According to r2SCAN+rVV10, C15H10Cl2N2O2 [P-1] has an electron effective mass of 4.30 m_0. At the r2SCAN meta-GGA level, RbCoC4O4 [C2/c] shows an electron effective mass of 12.00 m_0. According to r2SCAN+rVV10, BaMgSnS4 [Fdd2] has an electron effective mass of 0.76 m_0. At the r2SCAN meta-GGA level, La2AgInS5 [Cmc2_1] shows an electron effective mass of 0.54 m_0.